Crystal, Space group, Case, Method, Remark, Result
coherently strained Ti on Ir(111), -, 2 atomic layers thick, r²SCAN+rVV10, -, "Φ 4.39 eV; min. distance, first deposited layer to substrate iridium atoms 2.69 Å; surface-layer spin moment per atom, magnitude, from Hirshfeld analysis 1.05 μB; d-band center of the top layer relative to the Fermi level 1.38 eV"
the reaction BH* → B* + H* on Rh(111) precovered with 13.9 F per nm², -, 1.01 nm² cell, rev-vdW-DF2, not checked against measurements; an adsorbed state may be short-lived; an adsorbed atom has sunk below the surface, energy of reaction with all species adsorbed separately 1.47 eV
Al(CH3)3Br adsorbed on Al-terminated Al3Ti(110), -, -, rev-vdW-DF2, -, "closest Br(ads)–Al(surf) contact 2.51 Å; r(Al–Br) within the adsorbate 2.63 Å; r_max(Al–C), adsorbate-internal bonds 2.03 Å"
BI adsorbate on Cu(111), -, -, rev-vdW-DF2, -, "Bader charge on the adsorbate (net) -0.08 e; adsorbate-induced work function change, one adsorbate per 0.9 nm² -0.14 eV; maximum harmonic vibrational wavenumber of the adsorbate 734 cm^-1"
amorphous SiO2 surface bearing 4.1 OH groups per nm², -, "MoO2Cl2 adsorbed on a full inhibitor layer of tris(dimethylamino)(methyl)silane (bound by SiMe(NMe2)3 + H* → SiC5H15N2* + C2H7N; 1.4 per nm²), 1.45 nm² periodic slab model", transition-state theory on optB88-vdW//r²SCAN+rVV10, not checked against measurements; one patch of a glass that a learned potential made; the slab has a lower form; with estimated vibrations, "250 °C rate constant for desorption as the intact molecule, as log10(k/s⁻¹) 11.5; 400 °C rate constant for desorption as the intact molecule, as log10(k/s⁻¹) 13.1"
Ti on Zr's site in free-standing monolayer 1T-ZrSe2, -, -, HSE, not checked against measurements, formation energy when neutral (from hcp Ti and hcp Zr) 0.98 eV
otherwise clean Si(001)-2×1 with an in-plane strain of −3.0%, -, "reaction GeH3* → GeH2* + H* (decomposition of an adsorbed fragment; the group's H moves to a surface Si atom that is two bonds from its site, and its Ge atom bonds to a surface Si atom that is bonded to its site) at the two atoms of one dimer (Si-GeH3 and Si-H), 2.22 nm² simulation cell", HSE06-D3(BJ)//r²SCAN+rVV10, not checked against measurements; a bare dimer is flat rather than buckled in some state, reaction energy into the product at the optimal site identified -1.05 eV
InGaZnO4 in the amorphous phase, -, "H atom (neighbours Zn at 1.72 Å (which has 4 O), Ga at 1.74 Å (4 O); nearest O at 2.67 and 2.70 Å) at an O vacancy holding one H (charge -1; as H on metal; the missing O was bonded to 2 Ga and 1 Zn; nearest metals Ga at 1.9 Å, Zn at 2.1 Å, Ga at 2.7 Å, Ga at 3.1 Å and Zn at 3.4 Å)", r²SCAN, "such values missed their lab check, which had only other elements; a learned potential made the glass; it may ionize in a larger cell; metals trap two of the electrons, and in HSE06 such forms are almost never as stable as charge +1", ²H quadrupole coupling constant C_Q 0.079 MHz; EFG asymmetry parameter η 0.04
interstitial H in amorphous In-Ga-Zn oxide (In:Ga:Zn = 5:1:6), -, -, HSE, "a learned potential made the glass; the activation energy is too high, to judge by measurements", "standard deviation across samples of the long-range diffusion barrier starting from the lowest-energy site, charge +1 0.08 eV"
vapor-phase abstraction reaction of SiH2(CH3)2 with bromine atoms producing SiH(CH3)2 and HBr, -, -, collision-limit rate theory on ωB97M-V//ωB97X-D3(BJ), "no saddle was found, and the real rate may be far lower", log10 of an upper limit on the rate constant (cm³ molecule⁻¹ s⁻¹) at 100 °C in the high-pressure limit -12.9; log10 of an upper limit on the rate constant (cm³ molecule⁻¹ s⁻¹) at 200 °C in the high-pressure limit -11.7; log10 of an upper limit on the rate constant (cm³ molecule⁻¹ s⁻¹) at 300 °C in the high-pressure limit -11.0; log10 of an upper limit on the rate constant (cm³ molecule⁻¹ s⁻¹) at 400 °C in the high-pressure limit -10.4
bare anatase TiO2(101), -, "ordered monolayer of the amine C18H39N (R-NH2 → RNH2*, R = octadecyl)", optB88-vdW on rev-vdW-DF2 geometries, "not checked against measurements; a small difference, which magnifies errors", energy change per molecule added on taking the packing density from 2.58 to 3.45 per nm² (negative if energy is released) -3.2 eV; energy change per molecule added on taking the packing density from 3.45 to 5.17 per nm² (negative if energy is released) -3.1 eV
bare (0001) surface of α-Al2O3, -, "Se atom (in HSe; bonded to H, and to Al of the surface) of reacted H2Se (split into HSe (on Al) and H (on O)), areal coverage of 0.73 per square nanometer", PBEsol ΔSCF on r²SCAN+rVV10 geometries, not checked against measurements; other products may be lower, EB(Se 3d5/2) − EB(Se 3d5/2 of Se bonded to 2 H in gas-phase H2Se) -2.96 eV
gas-phase reaction Al(CH3CH(CH3)O)(CH3)2 + cyclo[OSiH2OSiH2] → Al(OSiH2OSiH2CH3)(CH3CH(CH3)O)(CH3), -, second reactant: a molecular model of a siloxane ring of two Si; surface modeled: silica, ωB97M-V//ωB97X-D3(BJ), -, Eckart tunneling correction factor for the highest transition state at 100 °C 1; Eckart tunneling correction factor for the highest transition state at 200 °C 1; Eckart tunneling correction factor for the highest transition state at 300 °C 1; Eckart tunneling correction factor for the highest transition state at 400 °C 1
surface reaction AlCl2_ads → AlCl_ads + Cl_ads on single-crystal Ir(111), -, -, rev-vdW-DF2, this method missed its lab check, energy barrier for the surface reaction from the adsorbed initial state 0.36 eV
amorphous Si3N4 with 4.3 NH2 and 4.3 NH per nm², -, "reaction N-H* + Mo(NtBu)2(NMe2)2 → N-Mo(NtBu)2(NMe2)* + HNMe2 (Mo(NtBu)2(NMe2)2 = bis(tert-butylimido)bis(dimethylamido)molybdenum) at a full inhibitor layer of acetylacetone (enol) (bound by Hacac + NH2* → C5H7O2* + NH3; 3.4 per nm²), 1.16 nm² cell", optB88-vdW//r²SCAN+rVV10, "not checked against measurements; crowded by its periodic images; from a constrained structure, not a true saddle; its edge-sharing tetrahedra may be unusually reactive; one patch of a glass that a learned potential made; the slab has a lower form", transition-state energy relative to the adsorbed state 7.56 eV
a-GaZnO (Ga:Zn = 2:1), -, "O atom (bonded to 2 Ga and 1 Zn; 3.10 Å from the defect) at interstitial H (charge +1; as a hydroxyl; nearest metals Ga at 2.4 Å, Zn at 2.5 Å, Ga at 2.7 Å, Ga at 2.8 Å and Zn at 2.8 Å)", LAK on r²SCAN geometries, such values missed their lab check; a learned potential made the glass, nuclear quadrupole coupling constant C_Q of ¹⁷O 5.03 MHz
the gas-phase dissociative electron attachment e⁻ + GaMe(OAc) → Ga(OAc)⁻ + CH3, -, -, B2GP-PLYP-D3(BJ)//ωB97X-D3(BJ), not checked against measurements, thermochemical threshold at 0 K 1.05 eV
isolated Ca⁰–Cr⁰ atom pair, -, "lowest-energy state found, classical scattering from the repulsive branch, as a function of c.m. collision energy", scalar-relativistic ωB97M-V, not checked against measurements, cross section for momentum transfer at an energy of 100 eV 3.15 Å²; cross section for momentum transfer at an energy of 300 eV 1.84 Å²; cross section for momentum transfer at an energy of 1000 eV 0.968 Å²; cross section for momentum transfer at an energy of 3000 eV 0.457 Å²
ZrHg3, "Pm-3m, cubic", crystal structure from r2SCAN, HSE06 + Boltzmann transport with a constant mean free path, not checked against measurements; the lattice has imaginary phonons at 295 K in one or more functionals, transverse orbital magnetoresistance Δρ/ρ at Bλ = 100 T nm (averaged over three axes) 2.2 %; transverse orbital magnetoresistance Δρ/ρ at Bλ = 1000 T nm (averaged over three axes) 39 %; orbital LMR at B × MFP = 100 T nm (mean of three axes) 0.39 %; orbital LMR at B × MFP = 1000 T nm (mean of three axes) 6.9 %
amorphous HfO2 surface with an F coverage of 6.7 nm⁻², -, "reaction Hf(CH3)3* + F* + CH4(g) → Hf(CH3)4* + HF(g) at a top Hf atom (originally bonded to 5 F and 1 O), in-plane supercell area: 1.19 nm2", HSE06-D3(BJ)//r²SCAN+rVV10, "not checked against measurements; a state may be metastable; one patch of a glass that a learned potential made; the surface is metastable, as it has a lower form", reaction energy of the ligand uptake step 3.13 eV
amorphous indium gallium zinc oxide with an atomic ratio of In:Ga:Zn = 4:1:1, -, "O atom (of a hydroxyl; neighbours In at 2.10 Å (which has 5 O), In at 2.13 Å (5 O); H at 1.014 Å; 1.01 Å from the defect) at interstitial H (charge -1; as a hydroxyl; nearest metals In at 2.4 Å, In at 2.4 Å, In at 2.5 Å, In at 2.9 Å and Ga at 3.0 Å)", r²SCAN ΔSCF, "a learned potential made the glass; metals trap two of the electrons, and in HSE06 such forms are almost never as stable as charge +1; includes a lasting rearrangement of the glass; without the cell's charged background, about 0.2 eV higher per unit of positive charge", O 1s core-level shift (CLS) from the mean O binding energy in the pristine film 1.21 eV
reaction CO2* → CO* + O* on Si-terminated CoSi2(111) precovered with 3.6 CO per nm², -, periodic surface cell of 1.12 square nanometres, rev-vdW-DF2, -, oxygen-carbon distance in the activated complex (bond being broken) 1.84 Å; magnitude of the imaginary frequency at the transition state in the rigid-slab approximation 27 cm^-1; net adsorbate charge at the transition state from Bader analysis -1.49 e; ZPE(TS) − ZPE(reactant state) -0.06 eV
[SnF6]2- in aqueous media, -, "octahedral, S = 0", B3LYP-D4/C-PCM with no outer waters, -, highest harmonic frequency 528 cm^-1
gas-phase abstraction from SiCl4 by CH3 to form SiCl3 and CH3Cl, -, -, ωB97M-V//ωB97X-D3(BJ), this method missed its lab check on activation energies, activation enthalpy ΔH‡ at 298 K for the doublet pathway from isolated reactants 132.8 kJ mol⁻¹